Computed values

gas-phase dissociation Ta(NtBu)Br → TaBr + NtBu; PBE0-D3(BJ)//ωB97X-D3(BJ) (remark: not checked against measurements; includes a large, rough spin-orbit shift; a ground state's spin is unsure); bond dissociation energy (BDE) at 0 K: 6.03 eV
gas-phase B(NH<sub>2</sub>)<sub>3</sub> fragmentation yielding B(NH<sub>2</sub>)<sub>2</sub> and NH<sub>2</sub>; PBE0-D3(BJ)//ωB97X-D3(BJ) (remark: not checked against measurements); bond dissociation energy (BDE) at 0 K: 5.19 eV